DFT results

Within r²SCAN+rVV10, a free-standing (011) slab of polar orthorhombic (Pca21) ZrO₂ with 8 cation layers (1×2 slab, polar c axis, OH⁻ and H⁺ adsorbed on the positive and negative faces respectively, 3 of each per 76 Å² cell) (remark: not checked against measurements; includes the effect of the field from its faces' net charge; the bare film is only metastable; it may have no barrier to the lower form; only metastable) is found to have an energy change from the bare film (per pair of charges put on the faces, taking up H2O, negative if favorable) of -2.591 eV.
the exchange reaction ZrF₄(g) + SiH(CH₃)₃(g) → ZrHF₃(g) + SiF(CH₃)₃(g) was studied in transition-state theory with Eckart tunneling on PBE0-D3(BJ)//ωB97X-D3(BJ) (remark: not checked against measurements), where its log10 of the rate constant in cm³ molecule⁻¹ s⁻¹ (100 °C, high-pressure limit) equals -25.8, its log10 of the rate constant in cm³ molecule⁻¹ s⁻¹ (200 °C, high-pressure limit) equals -23.4, its log10 of the rate constant in cm³ molecule⁻¹ s⁻¹ (300 °C, high-pressure limit) equals -21.8 and its log10 of the rate constant in cm³ molecule⁻¹ s⁻¹ (400 °C, high-pressure limit) equals -20.7.
Within harmonic transition-state theory on r²SCAN+rVV10//rev-vdW-DF2, the reaction Rh(Me-amd)(CO)2* → Rh(Me-amd)(CO)* + CO* on Rh(111) precovered with 15.9 Zn per nm² (1.57 nm² cell, Me-amd: N,N'-dimethylacetamidinate) (remark: the same calculation in rev-vdW-DF2 missed its lab check on clean surfaces' barriers; the barrier may be too high, as the path starts above the reactants' lowest state; the slab's lower magnetic state isn't used; may be too fast, as any rise to the separated fragments isn't counted) is found to have a log10 of the forward rate constant in s⁻¹ (200 °C) of 4.3, a log10 of the forward rate constant in s⁻¹ (300 °C) of 5.9, a log10 of the forward rate constant in s⁻¹ (400 °C) of 7.0 and a log10 of the reaction probability per collision from the gas (300 °C) of 0.0.
Within r²SCAN+rVV10, a C atom (in C4F6; bonded to 2 C and F) of reacted hexafluorobutadiene (inserted into a surface Ge-Si bond) on Si₀.₅Ge₀.₅(100) with OH and H coadsorbed at the Si and Ge sites, respectively, of every dimer, on alternate sides of the row (surface coverage 0.82 nm⁻²) (remark: one random arrangement of the alloy; other products may be lower) is found to have a shortest bond length C-C of 1.33 Å, a longest bond length C-C of 1.49 Å, a bond length C-F of 1.36 Å and a height above the adsorbate-free surface's top heavy atom of 1.4 Å.